First-principles data

O vacancy with 2 added H atoms near the amorphous ZrO2/amorphous Al2O3 interface, at a depth of 0.1 Å in amorphous Al2O3 from interface 1
functional: DFT-HSE06
remark: one site in one model; the glass itself may hold the carrier; this method missed its lab check
transition level above valence band of amorphous ZrO2 (0/-1): 4.59 eV